Computed values

1. GaCu2Mn(110) surface in Fm-3m, 4.1 Å film: BEEF-vdW work function 4.60 eV
2. LiAg3Ru2O6 in C2/m, (010) surface, 13.3 Å film: r2SCAN work function 4.88 eV
3. AlAu2Pd2(101) surface in I4/mmm, 8.6 Å film: HISS work function 4.49 eV
4. Zn2Zr3La2, (11-20) film, about 8 Å thick (on the ordered crystal's own axes), with Lu for the outermost La: PBEsol work function 3.62 eV
5. In3Ga2Te5 in C2/m, (010) surface, 8.5 Å film: PBEsol work function 4.57 eV
6. AuPt2Hf, (110) film, about 12 Å thick, with Cu for the outermost Au: r2SCAN work function 4.54 eV
7. MoHf2Si2(101) surface in P4/mbm, 11.4 Å film: r2SCAN work function 3.79 eV
8. GdSi(010) surface in Pnma, 7.7 Å film: PBEsol+U work function 3.32 eV